Computed values

ordered Hf2.5Ti0.5CN2 in C2/m, #12, +1% biaxial strain parallel to (001)
functional: r2SCAN meta-GGA
longest distance from C to its first shell of neighbours: 2.266 Å
strain normal to the (001) plane: -0.476 %

C8H7SbO2 in P2_1, #4
functional: r2SCAN+D3(BJ)
remark: doubtful
hole mass (harmonic mean over directions): 4.247 m_e

Ga2SeS in P21/m
functional: rev-vdW-DF2
mean electron mass: 0.14 m_e

CoNi4Ag3 in P4mm, #99
functional: r2SCAN meta-GGA
net moment: 0.54 μB/atom

Cd2InSbO6 in R3, #146
functional: r2SCAN+D3(BJ)
hole mass (harmonic mean over directions): 2.336 m_e

Ag7In in Fmmm
functional: DFT (PBEsol)
bulk modulus: 113 GPa

ordered Ba0.75Sr0.25PdTe in C2, #5, -0.75% biaxial strain parallel to (010)
functional: r2SCAN meta-GGA
longest distance from Te to its first shell of neighbours: 2.730 Å
strain normal to the (010) plane: 0.577 %

Sc3SiSe2 in C2/m, #12, ordered variant in C2/m
functional: mTASK
density of states within about 0.4 eV of the Fermi level: 0.314 states/eV per atom